Calculated properties

| crystal | space group | system | method | remark | result |
|---|---|---|---|---|---|
| amorphous InGaZnO4 (cooled at 3 K/ps) | - | O atom (bonded to 2 In and 1 Ga; 2.82 Å from the defect) at an O vacancy holding one H (charge -1; as H on metal; the missing O was bonded to 3 Ga; nearest metals Ga at 1.7 Å, Ga at 2.0 Å, Ga at 2.2 Å, Ga at 3.0 Å and Zn at 3.3 Å) | r²SCAN | not checked against measurements; a learned potential made the glass; metals trap two of the electrons, and in HSE06 such forms are almost never as stable as charge +1; without the cell's charged background, about 0.2 eV higher per unit of positive charge; with the core hole its sign may differ | initial-state O 1s core-level shift (CLS) from the mean O binding energy in the defect-free film -0.85 eV; O 1s binding energy shift without final-state effects, relative to the same atom in the absence of the defect 0.01 eV |
| HfO2 | Pca21 | vacancy of Hf next to interstitial H, charge -1, C1 symmetry, local vibrational mode: the highest of 3, mainly a stretch of O-H | r²SCAN | - | kinetic energy distribution (KED) fraction for the H atom in the defect 0.94; modal KE fraction (O neighbour, 0.98 Å from defect H) 0.06 |
| V_O in amorphous In-Ga-Zn-O (In:Ga:Zn = 1:1:2 at. ratio) | - | simulation cell of 162 atoms, sample ID 4 | HSE06 (relaxed in HSE06) + transition-state theory with r2SCAN prefactors | a learned potential made the glass; not checked against measurements; corrected for the glass's own relaxation | activation energy of diffusion for the defect in the +2 charge state, 100–400 °C 1.17 eV; log₁₀(D₀ / cm² s⁻¹) for charge state +2, 100–400 °C -2.1 |
| InP(110) surface carrying 16.3 adsorbed bromine atoms per nm², with no adsorbates beforehand | - | reaction 1/2 Br2(g) → Br(surface), 1.47 nm² supercell | (RPA+rSE)@PBEsol//r2SCAN+rVV10 | r2SCAN+rVV10 missed its lab check on metals; a lower structure may exist; a rebuilt layer, which a real surface needn't reach | ΔEr averaged over coverage from 0 to this value -1.27 eV |
| pristine Ni(111) | - | surface Ni atom (bonded to 9 Ni, and to C of the adsorbate; 0.1 Å above the adsorbate-free surface's top heavy atom; one of 4 alike) beside the adsorbed product of the step CoCp(CO)2 → Co(C5H5)(CO)* + CO*, coverage 1.20 × 10¹⁴ cm⁻² | r2SCAN ΔSCF on r2SCAN+rVV10 geometries | its lab check passed, but had no case like this; its calibration, in a metal, may not carry over; the product may have lower forms; about the mean of a spin-split line | Ni 2p3/2 core-level binding energy (CLBE, Fermi-level reference, aligned to one measured peak) 852.16 eV |
| GaP | - | pair made of a nitrogen-on-phosphorus substitution and the hydrogen interstitial (N(P)–H(i)), charge 0, spin 1/2, about C3v symmetry, nucleus: P with 4 Ga at 2.35 to 2.36 Å, 5.81 Å from the atom with the most spin, mean of 3 alike | PBEsol on HSE06 geometries | - | spin-up minus spin-down electron count in the atom's Voronoi cell 0.020 electrons |
| amorphous oxide with a metal composition of In:Ga:Zn = 2:3:1 | - | Ga atom (bonded to 4 O; to 5 O without the defect; 2.97 Å from the defect) at an O vacancy (charge 0; the missing O was bonded to 2 Ga and 1 Zn; nearest metals Ga at 1.5 Å, Zn at 1.8 Å, In at 2.5 Å, Ga at 3.0 Å and Zn at 3.2 Å) | r²SCAN | such values missed their lab check; a learned potential made the glass | ⁷¹Ga quadrupole coupling constant (C_Q) 20.0 MHz; electric field gradient asymmetry parameter 0.70 |
| cubic Dy2O3 | - | selenium-on-oxygen substitution (SeO) | r²SCAN | - | unpaired-spin count for q = +6 0.0; unpaired-spin count for q = +4 0.0; unpaired-spin count for q = +2 0.0; unpaired-spin count for q = +1 1; unpaired-spin count for q = 0 0.0; unpaired-spin count for q = -1 1 |
| Rh(CF3C(O)CC(CF3)O)(CO)2/Rh(100) adsorption system | - | - | rev-vdW-DF2 | this method missed its lab check | formation energy relative to Rh(s), CH4(g), H2O(g), HF(g) and H2(g) 10.66 eV |
| HfZrO4 | Pc | pair made of a lanthanum-on-zirconium substitution and a scandium-on-hafnium substitution (LaZr–ScHf), polar orthorhombic phase, Hf and Zr in alternate (001) planes, charge -1, spin 1/2, about C1 symmetry, nucleus: Hf with 7 O at 2.03 to 2.26 Å, 3.98 Å from the atom with the most spin | HSE | this charge is never the stable one | spin-up minus spin-down electron count in the atom's Voronoi cell 0.007 electrons; Np↑ − Np↓ in the atom's PAW sphere 0.002 electrons; integrated d spin density inside the atomic PAW sphere 0.004 electrons |
| single Ni adatom at a close-packed step of fcc Co(100) | - | - | r2SCAN+rVV10 | this method missed its lab check on metal adatoms | step-foot adsorption energy, E_ads = E(slab+atom) − E(slab) − E(atom) -4.493 eV |
| monoclinic Ga2O3 | - | pair made of a chlorine-on-oxygen substitution and a magnesium-on-gallium substitution (ClO–MgGa), charge +1, spin 1/2, on the O site with 3 Ga at a mean 1.91 Å and the Ga site with 6 O at a mean 2.00 Å, about C1 symmetry, nucleus: O with 2 Ga at 1.82 Å and 1 Mg at 1.95 Å, 2.82 Å from the atom with the most spin | HSE | - | ¹⁷O A-tensor eigenvalue of smallest magnitude -0.68 MHz; oxygen-17 hyperfine interaction tensor eigenvalue with the middle absolute value -0.83 MHz; ¹⁷O principal hyperfine coupling constant (largest in magnitude) -18.8 MHz; core-polarization contribution to the ¹⁷O isotropic hyperfine coupling constant 4.78 MHz |